Task: estimate the r2SCAN meta-GGA result for β1-Ni3Si (221) (spin-paired calculation).
Answer: work function φ 4.76 eV